Calculated properties

| Formula | Case | Functional | Remark | Result |
|---|---|---|---|---|
| reaction of HF with WO2(OH)–OWO2OH (model compound for WO3) that cleaves the W–O linkage in aqueous solution | 3 additional explicit waters, etchant concentration 1 mol/L, via initial coordination of the entering group to the metal | LC-ωPBE-D3(BJ)/SMD//B3LYP-D4 | this method missed its lab check; the metal has fewer neighbors than in many solids, so may react far more easily than its film; the metal may hold too few waters; ωB97M-V's barriers on metals are below measured ones; forms with a further bridge, which can be much lower, were left out | Gibbs free energy barrier at 25 °C (largest rise from the reactants or any preceding minimum) 45.9 kJ mol⁻¹; decadic logarithm of the Eyring–Polanyi rate per bond in s⁻¹ at 25 °C with etchant at 1 mol dm⁻³ 4.8 |
| the aqueous oxidation of the Ge-Si bond of Ge(OSiH3)3-SiH3 (a cluster model of SiGe under its native oxide) by HO2⁻ | 3 further explicit waters, etchant at 1 mol/L, an alternative to the lowest path found, multistep oxidation | PBE0-D3(BJ)/SMD//B3LYP-D4 | this method missed its lab check; rough, as a constrained structure stands in for a saddle; the vibrations don't confirm a saddle; ωB97M-V's barriers for Ge and SiGe are far above those from measured etch rates | Gibbs free energy barrier at 25 °C (largest rise from the reactants or any preceding minimum) 62.9 kJ mol⁻¹ |
| aqueous cleavage of the Si-O bond of Si(CH3)3-OSi(OH)3 (a cluster model of a silylated oxide or low-k film) by water (helped by NH4⁺) | direct reaction in 1 M etchant without forming an adduct, 3 extra explicit solvent waters | ωB97M-V/SMD//B3LYP-D4 | this method missed its lab check | Gibbs free energy barrier at 25 °C (largest rise from the reactants or any preceding minimum) 127.7 kJ mol⁻¹; decadic logarithm of the Eyring–Polanyi rate per bond in s⁻¹ at 25 °C with etchant at 1 mol dm⁻³ -9.6; log10 k_Eyring (second order, per bond, k in L mol⁻¹ s⁻¹, dilute limit, 25 °C) -9.6 |
| aqueous Ge-O scission with HF as the etching species (Ge(OH)2F-OSiH3 cluster for SiGe oxide) | 3 additional explicit water molecules, 1 M etchant, associative pathway, not the lowest path found | ωB97M-V/C-PCM//B3LYP-D4 | this method missed its lab check | Gibbs free energy barrier at 25 °C (largest rise from the reactants or any preceding minimum) 30.1 kJ mol⁻¹ |
| silicon nitride wet-etch step in which aqueous F⁻ with NH4⁺ breaks the Si-N bond of the model cluster Si(NH2)3-NH2 | extra explicit H2O: 3, etchant: 1 mol/L, preassociated, mechanism: associative, path: alternative to lowest found | ωB97M-V/SMD//B3LYP-D4 | this method missed its lab check; ωB97M-V's Si-N barriers are far below those from measured etch rates | Gibbs free energy barrier at 25 °C (largest rise from the reactants or any preceding minimum) 42.1 kJ mol⁻¹ |
| cleavage of the Si–N bond of the silicon nitride cluster model Si(NHSiH3)2(NH2)-NH2 by HF in aqueous solution | 3 additional explicit water molecules, 1 M etchant, associative pathway, not the lowest path found | DLPNO-CCSD(T)/CBS//B3LYP-D4 plus ωB97M-V/SMD solvation | this method missed its lab check; ωB97M-V's Si-N barriers are far below those from measured etch rates | Gibbs free energy barrier at 25 °C (largest rise from the reactants or any preceding minimum) 20.7 kJ mol⁻¹ |
| Ta–O bond cleavage in TaO(OH)2-OTaO(OH)2 (Ta2O5 cluster model) by HO2⁻ in aqueous solution with the anion's O–O bond left intact | 1 M etchant, 3 extra explicit solvent waters, competing path to the lowest found, bond from metal to incoming group forms first | ωB97M-V/SMD//B3LYP-D4 | this method missed its lab check; rough, as a constrained structure stands in for a saddle; the metal has fewer neighbors than in many solids, so may react far more easily than its film; the metal may hold too few waters; ωB97M-V's barriers on metals are below measured ones; forms with a further bridge, which can be much lower, were left out | Gibbs free energy barrier at 25 °C (largest rise from the reactants or any preceding minimum) 65.4 kJ mol⁻¹ |
| wet-etch step in which HF and H3O⁺ in water jointly break the Si-O bond of the SiO2 cluster model Si(OH)3-OSiF3 | 3 extra explicit H2O, [preassociated etchant] = 1 M, associative mechanism | ωB97M-V/C-PCM//B3LYP-D4 | this method missed its lab check | Gibbs free energy barrier at 25 °C (largest rise from the reactants or any preceding minimum) 57.7 kJ mol⁻¹; base-10 logarithm of the per-bond Eyring rate in s⁻¹ at 25 °C and a pre-associated etchant concentration of 1 mol L⁻¹ 2.7 |
| attack by two HF(aq) on the SiN_x model cluster Si(NHSiH3)2F-NHSiH3 with rupture of the Si–N bond | extra explicit H2O: 3, etchant: 1 mol/L, preassociated, mechanism: associative, path: alternative to lowest found | ωB97M-V/C-PCM//B3LYP-D4 | this method missed its lab check; ωB97M-V's Si-N barriers are far below those from measured etch rates | Gibbs free energy barrier at 25 °C (largest rise from the reactants or any preceding minimum) 53.0 kJ mol⁻¹ |
| Si–O bond scission in Si(OSiH3)3-OSiH3, a molecular model of SiO2, via acidic hydrolysis with H3O⁺ in water | 3 additional explicit water molecules, 1 M etchant, associative pathway, not the lowest path found | PBE0-D3(BJ)/SMD//B3LYP-D4 | this method missed its lab check; probably too high, as the hydronium must stay beside the bond | Gibbs free energy barrier at 25 °C (largest rise from the reactants or any preceding minimum) 101.3 kJ mol⁻¹ |
| aqueous-phase silicon–germanium bond oxidation of Si(OSiH3)3-GeH3 (a model cluster for SiGe covered by its native oxide) with H2O2 as the oxidant | microsolvated by 3 additional H2O, etchant at 1 M, multistep oxidative route, not the lowest identified | r2SCAN-D4/SMD//B3LYP-D4 | this method missed its lab check; a structure keeps a stray imaginary mode; ωB97M-V's barriers for Ge and SiGe are far above those from measured etch rates | Gibbs free energy barrier at 25 °C (largest rise from the reactants or any preceding minimum) 60.8 kJ mol⁻¹ |
| oxidation of the Ge-Sn bond in the GeSn cluster model Ge(OH)3-SnH3 by aqueous peracetic acid | 1 M etchant, +3 explicit H2O, multi-step oxidation | r2SCAN-D4/SMD//B3LYP-D4 | this method missed its lab check; B3LYP-D4 and ωB97M-V disagree, so the saddle may be misplaced | Gibbs free energy barrier at 25 °C (largest rise from the reactants or any preceding minimum) 81.4 kJ mol⁻¹; decadic logarithm of the Eyring–Polanyi rate per bond in s⁻¹ at 25 °C with etchant at 1 mol dm⁻³ -1.5 |
| aqueous reaction in which the ClO⁻ anion oxidizes the germanium–silicon bond of the SiGe model cluster GeH2(SiH3)-SiH3 | one-step oxidation, [etchant] = 1 M, 3 extra explicit H2O | PBE0-D3(BJ)/SMD//B3LYP-D4 | this method missed its lab check; ωB97M-V's barriers for Ge and SiGe are far above those from measured etch rates | Gibbs free energy barrier at 25 °C (largest rise from the reactants or any preceding minimum) 50.1 kJ mol⁻¹; decadic logarithm of the Eyring–Polanyi rate per bond in s⁻¹ at 25 °C with etchant at 1 mol dm⁻³ 4.0 |
| the aqueous cleavage of the Si-N bond of Si(OH)3-NH2 (a cluster model of silicon nitride) by OH⁻ with N(CH3)4⁺ | 3 further explicit waters, etchant at 1 mol/L, its parts already together, associative path | ωB97M-V/SMD//B3LYP-D4 | this method missed its lab check; ωB97M-V's Si-N barriers are far below those from measured etch rates | Gibbs free energy barrier at 25 °C (largest rise from the reactants or any preceding minimum) 49.0 kJ mol⁻¹; base-10 logarithm of the per-bond Eyring rate in s⁻¹ at 25 °C and a pre-associated etchant concentration of 1 mol L⁻¹ 4.2 |
| aqueous cleavage of the Si-O bond of SiF3-OH by OH⁻ | 3 extra explicit H2O, [etchant] = 1 M, associative pathway | ωB97M-V/C-PCM//B3LYP-D4 | this method missed its lab check | Gibbs free energy barrier at 25 °C (largest rise from the reactants or any preceding minimum) 73.0 kJ mol⁻¹; decadic logarithm of the Eyring–Polanyi rate per bond in s⁻¹ at 25 °C with etchant at 1 mol dm⁻³ 0.0 |
| reaction GeF3-GeH3 + H2O (Ge-Ge cleavage, aqueous, Ge cluster model) | 3 further explicit waters, in pure water, a second alternative to the lowest path found, associative path | ωB97M-V/SMD//B3LYP-D4 | this method missed its lab check; rough, as a constrained structure stands in for a saddle; ωB97M-V's barriers for Ge and SiGe are far above those from measured etch rates | Gibbs free energy barrier at 25 °C (largest rise from the reactants or any preceding minimum) 201.0 kJ mol⁻¹ |
| reaction of the F⁻ anion with the silicon nitride model compound Si(OH)2F-NHSiH3 to break the Si–N bond under aqueous conditions | 3 extra explicit H2O, [etchant] = 1 M, associative pathway | PBE0-D3(BJ)/SMD//B3LYP-D4 | this method missed its lab check; ωB97M-V's Si-N barriers are far below those from measured etch rates | Gibbs free energy barrier at 25 °C (largest rise from the reactants or any preceding minimum) 52.7 kJ mol⁻¹; decadic logarithm of the Eyring–Polanyi rate per bond in s⁻¹ at 25 °C with etchant at 1 mol dm⁻³ 3.6 |
| W-O bond breaking by H2O2(aq), without O-O scission, in WO3 modeled as a WO2(OH)-OWO2OH cluster | 3 additional explicit waters, etchant concentration 1 mol/L, via initial coordination of the entering group to the metal | LC-ωPBE-D3(BJ)/SMD//B3LYP-D4 | this method missed its lab check; a lower path may exist; the metal has fewer neighbors than in many solids, so may react far more easily than its film; the metal may hold too few waters; ωB97M-V's barriers on metals are below measured ones; forms with a further bridge, which can be much lower, were left out | Gibbs free energy barrier at 25 °C (largest rise from the reactants or any preceding minimum) 63.3 kJ mol⁻¹; decadic logarithm of the Eyring–Polanyi rate per bond in s⁻¹ at 25 °C with etchant at 1 mol dm⁻³ 1.7 |
| the aqueous cleavage of the Sc-N bond of Sc(OH)2(H2O)-NHSc(OH)2(H2O) (a cluster model of ScN) by water | 3 further explicit waters, in pure water, hydrolysis | LC-ωPBE-D3(BJ)/SMD//B3LYP-D4 | this method missed its lab check; the metal has fewer neighbors than in many solids, so may react far more easily than its film; the metal may hold too few waters; ωB97M-V's barriers on metals are below measured ones; forms with a further bridge, which can be much lower, were left out | Gibbs free energy barrier at 25 °C (largest rise from the reactants or any preceding minimum) 52.7 kJ mol⁻¹; log10 of the pseudo-first-order Eyring rate constant per bond in s⁻¹ at 25 °C in pure water 3.6 |
| Ge–O bond cleavage in GeCl2(OH)-OGeH3 (a cluster model of GeO2) by HF2⁻ in aqueous solution | 3 additional explicit water molecules, 1 M etchant, associative pathway, not the lowest path found | PBE0-D3(BJ)/SMD//B3LYP-D4 | this method missed its lab check | Gibbs free energy barrier at 25 °C (largest rise from the reactants or any preceding minimum) 40.3 kJ mol⁻¹ |
| the aqueous cleavage of the Si-Ge bond of Si(GeH3)F2-GeH3 (a cluster model of SiGe) by OH⁻ | 3 further explicit waters, etchant at 1 mol/L, associative path | ωB97M-V/SMD//B3LYP-D4 | this method missed its lab check; rough, as its top isn't a saddle; ωB97M-V's barriers for Ge and SiGe are far above those from measured etch rates | Gibbs free energy barrier at 25 °C (largest rise from the reactants or any preceding minimum) 39.2 kJ mol⁻¹; decadic logarithm of the Eyring–Polanyi rate per bond in s⁻¹ at 25 °C with etchant at 1 mol dm⁻³ 5.9 |
| Y-O bond breaking by H2O2(aq), without O-O scission, in Y2O3 modeled as an Y(OH)F(H2O)-OY(OH)2(H2O) cluster | 3 additional explicit waters, etchant concentration 1 mol/L, via initial coordination of the entering group to the metal | LC-ωPBE-D3(BJ)/SMD//B3LYP-D4 | this method missed its lab check; the metal has fewer neighbors than in many solids, so may react far more easily than its film; the metal may hold too few waters; ωB97M-V's barriers on metals are below measured ones; forms with a further bridge, which can be much lower, were left out | Gibbs free energy barrier at 25 °C (largest rise from the reactants or any preceding minimum) 36.2 kJ mol⁻¹; decadic logarithm of the Eyring–Polanyi rate per bond in s⁻¹ at 25 °C with etchant at 1 mol dm⁻³ 6.4 |
| the aqueous cleavage of the Ge-O bond of GeCl2(OH)-OGeH3 (a cluster model of GeO2) by H2O2 (keeping its O-O bond) | 3 further explicit waters, etchant at 1 mol/L, associative path | LC-ωPBE-D3(BJ)/SMD//B3LYP-D4 | this method missed its lab check | Gibbs free energy barrier at 25 °C (largest rise from the reactants or any preceding minimum) 62.2 kJ mol⁻¹; decadic logarithm of the Eyring–Polanyi rate per bond in s⁻¹ at 25 °C with etchant at 1 mol dm⁻³ 1.9 |
| Si-N hydrolysis in Si(NH2)3-NHSiH3 (SiN cluster model, aqueous, F⁻-assisted) | 3 extra explicit H2O, [etchant] = 1 M, associative pathway | r2SCAN-D4/SMD//B3LYP-D4 | this method missed its lab check; ωB97M-V's Si-N barriers are far below those from measured etch rates | Gibbs free energy barrier at 25 °C (largest rise from the reactants or any preceding minimum) 69.7 kJ mol⁻¹; decadic logarithm of the Eyring–Polanyi rate per bond in s⁻¹ at 25 °C with etchant at 1 mol dm⁻³ 0.6 |
| aqueous cleavage of the Si-N bond of Si(NH2)2F-NHSiH3 (a cluster model of silicon nitride) by acetic acid | 3 additional explicit water molecules, 1 M etchant, associative pathway, not the lowest path found | PBE0-D3(BJ)/SMD//B3LYP-D4 | this method missed its lab check; ωB97M-V's Si-N barriers are far below those from measured etch rates | Gibbs free energy barrier at 25 °C (largest rise from the reactants or any preceding minimum) 50.7 kJ mol⁻¹ |
| wet-etch step in which H3PO4 and H3O⁺ in water jointly break the Si-O bond of the SiO2 cluster model Si(OH)3-OSi(OH)3 | 3 extra explicit H2O, [preassociated etchant] = 1 M, associative mechanism | PBE0-D3(BJ)/SMD//B3LYP-D4 | this method missed its lab check | Gibbs free energy barrier at 25 °C (largest rise from the reactants or any preceding minimum) 55.6 kJ mol⁻¹; base-10 logarithm of the per-bond Eyring rate in s⁻¹ at 25 °C and a pre-associated etchant concentration of 1 mol L⁻¹ 3.0 |
| aqueous cleavage of the Si-H bond of Si(BH3⁻)(SiH3)(OH)-H (a cluster model of silicon with boron) by HF2⁻ | direct reaction in 1 M etchant without forming an adduct, 3 extra explicit solvent waters | DLPNO-CCSD(T)/CBS//B3LYP-D4 plus ωB97M-V/SMD solvation | this method missed its lab check; continuum solvation is poor at so high a charge | Gibbs free energy barrier at 25 °C (largest rise from the reactants or any preceding minimum) 108.2 kJ mol⁻¹; decadic logarithm of the Eyring–Polanyi rate per bond in s⁻¹ at 25 °C with etchant at 1 mol dm⁻³ -6.2 |
| aqueous cleavage of the Si-O bond of SiF-O at a corner of the cage Si4O6, whose other corners bear H (a cluster model of SiO2) by OH⁻ | 3 extra explicit H2O, [etchant] = 1 M, associative pathway | PBE0-D3(BJ)/SMD//B3LYP-D4 | this method missed its lab check | Gibbs free energy barrier at 25 °C (largest rise from the reactants or any preceding minimum) 40.8 kJ mol⁻¹; decadic logarithm of the Eyring–Polanyi rate per bond in s⁻¹ at 25 °C with etchant at 1 mol dm⁻³ 5.6 |
| OH⁻-induced rupture of the Si–Si bond in the model SiGe cluster Si(GeH3)(SiH3)(OH)-SiH3 in water | 3 extra explicit H2O, [etchant] = 1 M, associative pathway | LC-ωPBE-D3(BJ)/SMD//B3LYP-D4 | this method missed its lab check | Gibbs free energy barrier at 25 °C (largest rise from the reactants or any preceding minimum) 62.4 kJ mol⁻¹; decadic logarithm of the Eyring–Polanyi rate per bond in s⁻¹ at 25 °C with etchant at 1 mol dm⁻³ 1.9 |
| aqueous reaction of H3PO4 with Zr(OH)3-NHZr(OH)3 (a model cluster for the oxidised surface of zirconium nitride) that breaks the Zr–N bond | 3 additional explicit waters, etchant concentration 1 mol/L, via initial coordination of the entering group to the metal | LC-ωPBE-D3(BJ)/SMD//B3LYP-D4 | this method missed its lab check; rough, as its top isn't a saddle; the metal has fewer neighbors than in many solids, so may react far more easily than its film; the metal may hold too few waters; ωB97M-V's barriers on metals are below measured ones; forms with a further bridge, which can be much lower, were left out | Gibbs free energy barrier at 25 °C (largest rise from the reactants or any preceding minimum) 64.4 kJ mol⁻¹; decadic logarithm of the Eyring–Polanyi rate per bond in s⁻¹ at 25 °C with etchant at 1 mol dm⁻³ 1.5 |
| aqueous-phase reaction in which H2O2 oxidizes the Ge-H bond of a GeH(SiH3)F-H cluster used to model SiGe | 3 further explicit waters, etchant at 1 mol/L, a second alternative to the lowest path found, multistep oxidation | LC-ωPBE-D3(BJ)/SMD//B3LYP-D4 | this method missed its lab check; rough, as a constrained structure stands in for a saddle; a closed shell was kept, though an open one is lower; ωB97M-V's barriers for Ge and SiGe are far above those from measured etch rates | Gibbs free energy barrier at 25 °C (largest rise from the reactants or any preceding minimum) 204.1 kJ mol⁻¹ |
| the aqueous cleavage of the Si-Si bond of SiH-Si at a corner of a ten-atom cage cut from silicon and capped with H, as on a (111) face (a cluster model of silicon) by F⁻ | 3 further explicit waters, etchant at 1 mol/L, an alternative to the lowest path found, associative path | LC-ωPBE-D3(BJ)/SMD//B3LYP-D4 | this method missed its lab check; rough, as a constrained structure stands in for a saddle | Gibbs free energy barrier at 25 °C (largest rise from the reactants or any preceding minimum) 132.1 kJ mol⁻¹ |